First-principles data

rhombohedral ordered Cd0.25Hg0.75Se0.25Te0.75 (R3m); GGA-PBEsol (remark: without LO-TO splitting); highest phonon wavenumber at q = 0 (without LO–TO splitting) 168 cm⁻¹
monoclinic NiSr2BaO4 (C2/c), under 2.5 GPa; GGA-PBEsol; volume 15.6 Å3/atom
monoclinic MoW2Nb3 (P2/m), uniaxially strained by +1.5% along [001]; GGA-PBEsol (remark: without LO-TO splitting); highest phonon wavenumber at q = 0 (without LO–TO splitting) 247 cm⁻¹
orthorhombic CN (Pnnm), uniaxially strained by +0.5% along [010]; HSE06 hybrid DFT; longest C bond length in the first coordination shell 1.588 Å; average lateral strain -0.086 %
monoclinic ordered LiAlSe0.5Te1.5 (C2); r2SCAN meta-GGA; electron band mass 0.37 m_e
PbSi3CGe3 (Amm2), +0.75% biaxial strain in the (010) plane; DFT-LDA; volume 18.7 Å3/atom
monoclinic PtW3 (P2/m); MACE-MPA-0 (machine-learned potential); frequency of the highest optical mode at Γ in the computed cell 131.7 cm⁻¹
monoclinic ordered AlSi0.25Ge0.75P (Cm), (001) plane strained biaxially by +2%, remaining dimensions unchanged; r2SCAN meta-GGA; E_strain 10.66 meV/atom; average in-plane normal stress (+ tensile, − compressive) 3.859 GPa
Cd2MnI6 (P-31m); LDA (VWN); maximum local spin moment 4.353 μB
Mg4ZrAg (P4/mmm); SCAN+rVV10; volume 20.4 Å3/atom
SrCa3Ga2 (P4mm); r2SCAN meta-GGA; D_calc 3.023 g/cm3; mean NN distance 3.179 Å; cell length a 3.762 Å; lattice parameter c 13.48 Å; mean distance between the gallium site and the 8 closest atoms 3.204 Å
cubic V4MoHf (F-43m); TM; density of states N(E) averaged over approximately E_F ± 0.2 eV 1.637 states/eV per atom
rhombohedral ZnCuPtSr (R3m), uniaxially strained by +2.4% along [1-100]; r2SCAN meta-GGA; lowest optical-branch frequency at the BZ center (negative for an imaginary mode) 64.99 cm⁻¹
rhombohedral NiO (R-3m), -2.25% uniaxial deformation along [11-20], cell otherwise fixed; WC+U; net spin moment 0.00 μB/atom
MgSnP2O8 (C2/m), -1.5% biaxial strain in the (100) plane; DFT-LDA; calculated band-gap energy 3.05 eV
monoclinic ordered Hg0.75Zn0.25Te (Pm), uniaxially strained by -2.4% along [100]; GGA-PBEsol; volume 32.4 Å3/atom